Calculated properties

With DFT-r2SCAN, we obtain for Y3PdGe2 (space group Pnma) a volume per atom of 23 Å³/atom.
With DFT-r2SCAN, we obtain for Mg2Cu2In (space group P4/mbm) an electric field gradient Vzz at Mg of 1.02 ×10²¹ V/m², an EFG asymmetry parameter η at the Mg site of 0.60, a magnitude of CQ(Mg) of 4.90 MHz, a highest Mg NQR frequency of 1.38 MHz, an electric field gradient Vzz at Cu of -2.68 ×10²¹ V/m² and an EFG asymmetry parameter η at the Cu site of 0.96.